Computed values

According to MVS, LaCuSi [P63/mmc] (lattice parameters set to LaZnSi values) has an electronic DOS in a window of about ±0.2 eV centered on the Fermi energy of 0.540 states/eV per atom. According to WC, HfRhCuSi2 [I-4m2] has an electronic DOS in a window of about ±0.2 eV centered on the Fermi energy of 0.452 states/eV per atom. At the HSE06 level, CoPd3Ni4 [P4/mmm] (remark: doubtful: the cell isn't fully relaxed) shows an electronic DOS in a window of about ±0.2 eV centered on the Fermi energy of 0.417 states/eV per atom, a spin polarization around the Fermi energy of -55.79 % and a maximum local spin moment of 2.118 μ_B. At the LDA level, Hf2TiInC [P4/mmm] shows an electronic DOS in a window of about ±0.2 eV centered on the Fermi energy of 0.654 states/eV per atom. According to HSE12, RuTiAl [I4mm] (+2.25% [110]/[001] shear strain) has an electronic DOS in a window of about ±0.2 eV centered on the Fermi energy of 0.144 states/eV per atom, a spin polarization around the Fermi energy of 99.65 % and a maximum local spin moment of 0.710 μ_B. According to r2SCAN, TiCu2 [P6/mmm] has an electronic DOS in a window of about ±0.2 eV centered on the Fermi energy of 0.661 states/eV per atom, an average Fermi velocity of 4.264 10⁵ m/s, a Hill-averaged shear modulus G_H of 62.38 GPa, a VRH-averaged elastic modulus E of 164.1 GPa, an elastic stiffness constant C11 of 271.6 GPa and an elastic stiffness constant C12 of 112.8 GPa. At the PBEsol level, TiRuCu [I4mm] shows an electronic DOS in a window of about ±0.2 eV centered on the Fermi energy of 0.899 states/eV per atom, an average Fermi velocity of 2.369 10⁵ m/s, a Hill-averaged shear modulus G_H of 69.17 GPa, a VRH-averaged elastic modulus E of 185.6 GPa, an elastic stiffness constant C11 of 279.1 GPa and an elastic stiffness constant C12 of 171.6 GPa. At the rev-vdW-DF2 level, HfZrIn [P4/nmm] shows an electronic DOS in a window of about ±0.2 eV centered on the Fermi energy of 0.918 states/eV per atom. According to HSE06, In2CO [R-3m] has an electronic DOS in a window of about ±0.2 eV centered on the Fermi energy of 0.063 states/eV per atom, a Hill-averaged shear modulus G_H of 47.06 GPa, a VRH-averaged elastic modulus E of 127.0 GPa, an elastic stiffness constant C11 of 218.6 GPa, an elastic stiffness constant C12 of 120.8 GPa and an elastic stiffness constant C13 of 81.39 GPa. According to HSE06, PdNiSi2 [P4/mmm] has an electronic DOS in a window of about ±0.2 eV centered on the Fermi energy of 0.263 states/eV per atom and an average Fermi velocity of 7.952 10⁵ m/s. At the PBEsol level, Ba2MgIn3 [Cm] shows an electronic DOS in a window of about ±0.2 eV centered on the Fermi energy of 0.576 states/eV per atom. According to PBEsol, GaBNSb [Pmc21] has an electronic DOS in a window of about ±0.2 eV centered on the Fermi energy of 0.235 states/eV per atom. According to r²SCAN+D3(BJ)-ATM+SOC, Ag2CuAsTe4 [I-4] ((110) plane strained biaxially by +2%, remaining dimensions unchanged) has an electronic DOS in a window of about ±0.2 eV centered on the Fermi energy of 0.236 states/eV per atom. According to r²SCAN+D3(BJ)-ATM, Zr2HfN [P63/mmc] (lattice parameters set to Zr2TiN values) has an electronic DOS in a window of about ±0.2 eV centered on the Fermi energy of 0.750 states/eV per atom. According to HSE06, Sr2ScAlO6 [Fm-3m] has an electronic DOS in a window of about ±0.2 eV centered on the Fermi energy of 0.479 states/eV per atom. According to optB88-vdW, AuAs [I4/mmm] has an electronic DOS in a window of about ±0.2 eV centered on the Fermi energy of 0.382 states/eV per atom and an average Fermi velocity of 9.840 10⁵ m/s. According to r²SCAN+SOC, Zr3Mo3N4 [R32] has an electronic DOS in a window of about ±0.2 eV centered on the Fermi energy of 0.495 states/eV per atom. According to r²SCAN+SOC, YZnBC [P4/nmm] has an electronic DOS in a window of about ±0.2 eV centered on the Fermi energy of 0.297 states/eV per atom. According to r2SCAN, In4AuSb5 [Imm2] has an electronic DOS in a window of about ±0.2 eV centered on the Fermi energy of 0.459 states/eV per atom. According to N12, B5N4Sb [Imm2] has an electronic DOS in a window of about ±0.2 eV centered on the Fermi energy of 0.173 states/eV per atom. At the vdW-DF3-opt2 level, HfZrMoCu [P4mm] shows an electronic DOS in a window of about ±0.2 eV centered on the Fermi energy of 0.869 states/eV per atom and an average Fermi velocity of 3.782 10⁵ m/s. According to WC, Ca3Mg3Zn2 [P-62m] has an electronic DOS in a window of about ±0.2 eV centered on the Fermi energy of 0.721 states/eV per atom. According to r2SCAN, AlB2 [P6/mmm] (uniaxially strained by +2.4% along [11-20]) has an electronic DOS in a window of about ±0.2 eV centered on the Fermi energy of 0.116 states/eV per atom, a strain-induced change in total energy of 8.818 meV per atom and a uniaxial stress (tension positive) of 13.39 GPa. According to PBEsol, Mg5ZnSe [P4/mmm] has an electronic DOS in a window of about ±0.2 eV centered on the Fermi energy of 0.401 states/eV per atom, a Hill-averaged shear modulus G_H of 8.04 GPa, a VRH-averaged elastic modulus E of 22.62 GPa, an elastic stiffness constant C11 of 46.24 GPa, an elastic stiffness constant C12 of 37.69 GPa and an elastic stiffness constant C13 of 34.37 GPa. At the LDA level, YTi2Mn3 [P4/mmm] (lattice parameters set to YTi2Ru3 values) shows an electronic DOS in a window of about ±0.2 eV centered on the Fermi energy of 1.145 states/eV per atom, a spin polarization around the Fermi energy of -53.21 % and a maximum local spin moment of 1.757 μ_B. At the r2SCAN level, CaGeSi [Imma] shows an electronic DOS in a window of about ±0.2 eV centered on the Fermi energy of 0.357 states/eV per atom, a free-carrier plasma energy averaged over all directions of 5.978 eV and a (ρλ)_avg over directions of 13.44 10⁻¹⁶ Ω m². At the BEEF-vdW level, OsPt2 [P-3m1] shows an electronic DOS in a window of about ±0.2 eV centered on the Fermi energy of 1.191 states/eV per atom, an average Fermi velocity of 4.359 10⁵ m/s, a free-carrier plasma energy averaged over all directions of 7.290 eV, a free-carrier plasma energy in the ab plane of 7.706 eV, an intraband plasma frequency ω_p (E ∥ c) of 6.376 eV and a (ρλ)_avg over directions of 5.277 10⁻¹⁶ Ω m². According to LDA, NbMnIrNi [Pmmm] has an electronic DOS in a window of about ±0.2 eV centered on the Fermi energy of 0.968 states/eV per atom, an average Fermi velocity of 3.004 10⁵ m/s, a spin polarization around the Fermi energy of 0.42 % and a maximum local spin moment of 2.119 μ_B. At the r²SCAN+SOC level, Fe2P-type Pd2Ge ((0001) plane strained biaxially by +3%, remaining dimensions unchanged) shows an electronic DOS in a window of about ±0.2 eV centered on the Fermi energy of 0.251 states/eV per atom, a strain-induced change in total energy of 29.30 meV per atom and an average in-plane stress (tensile positive) of 9.568 GPa. At the r2SCAN level, NbRuCu4 [F-43m] shows an electronic DOS in a window of about ±0.2 eV centered on the Fermi energy of 0.564 states/eV per atom. According to rVV10, TaN2F4 [P-1] (+3% [001] uniaxial strain, lateral dimensions fixed) has an electronic DOS in a window of about ±0.2 eV centered on the Fermi energy of 0.675 states/eV per atom, a strain-induced change in total energy of 0.317 meV per atom and a uniaxial stress (tension positive) of 0.335 GPa. According to PBEsol, PtCd2 [Fm-3m] has an electronic DOS in a window of about ±0.2 eV centered on the Fermi energy of 0.309 states/eV per atom and an average Fermi velocity of 10.48 10⁵ m/s.